First-principles data

1. monoclinic hafnium oxide [P2_1/c, No. 14], Al_Hf-V_O pair, charge +2, spin 1/2, on the O site with 3 Hf at a mean 2.08 Å, about C1 symmetry, nucleus: Hf with 7 O at 2.03 to 2.25 Å, 4.69 Å from the atom with the most spin: DD-PBE0 on HSE06 geometries (remark: the isotropic part lacks core polarization) Hf-177 isotropic HFCC 3.43 MHz, ¹⁷⁷Hf anisotropic hyperfine parameter b (A∥ = a + 2b) 1.04 MHz
2. hafnon (hafnium silicate), P_Si defect, charge 0, spin 1/2, about C2 symmetry, nucleus: Hf with 8 O at 2.11 to 2.27 Å, 3.5 Å from the atom with the most spin, mean of 2 alike: r²SCAN on HSE06 geometries (remark: this charge is never the stable one; the isotropic part lacks core polarization) Hf-177 isotropic HFCC -8.14 MHz, ¹⁷⁷Hf anisotropic hyperfine parameter b (A∥ = a + 2b) 0.32 MHz
3. silicon-I, Hf_i defect, charge +1, spin 3/2, about Td symmetry, nucleus: Hf with 10 Si at 2.51 to 2.80 Å, part of the defect and with the most spin: HSE (remark: hardly checked against measurements for such a metal; the orbital term is left out, and may be large; the isotropic part lacks core polarization) Hf-177 isotropic HFCC -4.80 MHz, ¹⁷⁷Hf anisotropic hyperfine parameter b (A∥ = a + 2b) 0.00 MHz
4. InGaZnO4 [P2/m], Hf on In's site next to a vacancy of In, Ga and Zn ordered in rows, charge -1, spin 1/2, on the In site with 6 O at a mean 2.19 Å and the In site with 6 O at a mean 2.19 Å, about C1 symmetry, nucleus: Hf with 6 O at 1.96 to 2.25 Å, part of the defect, 5.24 Å from the atom with the most spin: PBEsol on HSE06 geometries (remark: the isotropic part lacks core polarization) Hf-177 isotropic HFCC -0.40 MHz, ¹⁷⁷Hf anisotropic hyperfine parameter b (A∥ = a + 2b) 0.03 MHz
5. HfZrO4 [Pc], C on O's site, polar orthorhombic phase, Hf and Zr in alternate (001) planes, charge +3, spin 1/2, on the O site with 2 Hf and 2 Zr at a mean 2.19 Å, about C1 symmetry, nucleus: Hf with 7 O at 2.04 to 2.27 Å, 4.8 Å from the atom with the most spin: DD-PBE0 on HSE06 geometries (remark: the isotropic part lacks core polarization) Hf-177 isotropic HFCC 12.4 MHz, ¹⁷⁷Hf anisotropic hyperfine parameter b (A∥ = a + 2b) 0.55 MHz